DFT results

At the r²SCAN+rVV10 level, NaIn2Te4 [I422] shows a maximum phonon frequency ω_max at the Gamma point (no NAC) of 194 cm^-1, a min. optical phonon freq. of 28 cm^-1 and an in-phase vibration frequency of Na and its periodic replicas of 91 cm^-1.

According to HSE06, on the structure from r²SCAN, Na2CdF4 [I-42d] has an optical dielectric constant ε_∞ calculated with HSE06 of 2.17.

According to hybrid DFT (HSE06), lithium orthoniobate (Li3NbO4) [Pmn21] has a magnetization M of 0.00 μB/atom.

According to DFT (r2SCAN), Ti5B4N3 [P-3m1] has a ρ of 4.99 g cm⁻³, an energy above the convex hull of competing phases of 30 meV atom⁻¹, an energy of cohesion of 6.71 eV per atom and a total density of states (TDOS) at E_F of 0.37 per eV per atom.

At the DFT (r2SCAN) level, DyThN2 [R-3m] shows a cell volume per atom of 16.0 Å3/atom.

According to DFT (r2SCAN), Th3Pd2 [R-3] has a magnetization M of 0.00 μB/atom.

According to r²SCAN+rVV10, from the optical spectrum, ScTiNCl2 [P3m1] has a plasma frequency of the Drude term of 1.64 eV.

According to the Bethe-Salpeter equation for an X-ray absorption spectrum (on r²SCAN's bands), (HF)3(NF3) [P21] has a Bethe–Salpeter N 1s photoabsorption cross section at the lowest-energy peak of 25.26 Mb.

At the G₀W₀@HSE06 level, RaCd2As2 [I4/mmm] (start: HSE06) shows a lowest direct HSE06+G0W0 bandgap of 0.78 eV and a smallest vertical gap relative to the band gap E_g, both from HSE06-based G₀W₀ of 0.00 eV.

At the DFT (PBEsol) level, ThAg2Hg [Fm-3m] shows a cell volume per atom of 21.6 Å3/atom.

According to hybrid DFT (HSE06), BaCd2P2 [P-3m1] has a cell volume per atom of 25.7 Å3/atom.

According to DFT (r2SCAN), MgPtGe [Pnma] has a cell volume per atom of 17.0 Å3/atom.

At the DFT (PBEsol) level, CaYHg2 [Fm-3m] shows a cell volume per atom of 24.9 Å3/atom.

According to r²SCAN+rVV10, Sr3Cd6Sb4P2 [C2/m] has an E_form of -0.66 eV per atom.

At the HSE06+D3 level, Sn2TeI2 [R-3m] shows a cell volume per atom of 35.5 Å3/atom.

At the hybrid DFT (HSE06) level, K2SrTa2O7 [I4/mmm] shows a magnetization M of 0.00 μB/atom.

According to HSE06, of the electrons alone, at long wavelengths, two-layer pseudowollastonite (calcium metasilicate) has a linear birefringence of 0.038 and a refraction index of 1.617. As measured, it has a refractive index of 1.611 (pseudowollastonite, at 589 nm). As measured, CaSiO3 (wollastonite, triclinic, P-1) has a size of the birefringence of 0.014 (at 589 nm, natural mineral).

According to DFT (r2SCAN), fluorite-type cobalt dihydride has a largest atom-resolved magnetic moment of 1.32 μ_B, a saturation magnetisation μ_0M_s of 0.00 T, an absolute spin polarisation at the Fermi level of 0.0 % and an energy gain of the FM state over the most stable alternative spin configuration of -73 meV per magnetic atom.

According to DFT-LDA, η-MgZn2 has a ρ of 5.66 g cm⁻³ and a total density of states (TDOS) at E_F of 0.23 per eV per atom. In the lab, MgZn2 (η', distorted Ni2In (B8_2) type, P21/m) shows a density of 4.34 g/cm³ (density from lattice constants, precipitate in Al-Zn-Mg alloy, electron diffraction).

At the optB86b-vdW level, Ca2BrF2 [R-3m] shows a magnetization M of 0.00 μB/atom.

At the rev-vdW-DF2 level, SrPtN [P42/mmc] shows a ρ of 8.78 g cm⁻³, an energy above the convex hull of competing phases of -18 meV atom⁻¹ and a total density of states (TDOS) at E_F of 0.31 per eV per atom.

At the DFT (r2SCAN) level, Li7BaCd [Amm2] shows an E_form of -0.03 eV per atom.

According to DFT (PBEsol), PmTaO4 [P21/c] has a f-electron excitation energy to the unoccupied bands in the Hubbard-I approximation of 7.1 eV.

According to DFT (r2SCAN), Rh3In [P63/mmc] has an intrinsic resistivity at 300 K of 18.9 uOhm cm.

At the G0W0 with spin-orbit coupling level, RbSnAs [P63mc] shows a theoretical E_gap of 1.12 eV.

According to hybrid DFT (HSE06), Ba2ThTiO6 [R-3] has a theoretical smallest direct band-gap energy E_g,dir of 4.62 eV.

According to r²SCAN+rVV10, Rb3VO2S2 [Fmm2] has a magnetization M of 0.00 μB/atom.

According to DFT (r2SCAN), Zr6ReBi2 [P-62m] (remark: the magnetic order is undecided) has a largest atom-resolved magnetic moment of 0.09 μ_B, a saturation magnetisation μ_0M_s of 0.03 T, an absolute spin polarisation at the Fermi level of 12 % and an energy gain of the FM state over the most stable alternative spin configuration of 2 meV per magnetic atom.

At the r²SCAN, from the optical spectrum level, YTa2O6 [Pmn21] shows a plasma frequency of the Drude term of 2.92 eV.

At the DFT (PBE) level, K2SbAs2 [C2/m] shows a ρ of 3.13 g cm⁻³, an energy above the convex hull of competing phases of 84 meV atom⁻¹ and an energy of cohesion of 2.39 eV per atom.

According to r²SCAN+rVV10, K2Na2BeP2 [R-3m] has a ρ of 1.68 g cm⁻³, an energy above the convex hull of competing phases of 33 meV atom⁻¹ and an energy of cohesion of 2.64 eV per atom.

According to DFT (r2SCAN), Bi2MgHfO6 [P21/c] has a magnetization M of 0.00 μB/atom.